DFT results

the reaction CH2C* → CH2* + C* on Si-terminated IrSi(011) (axes b < a < c) | optB88-vdW//rev-vdW-DF2 (remark: not checked against measurements) | reaction energy (each species adsorbed separately): 1.29 eV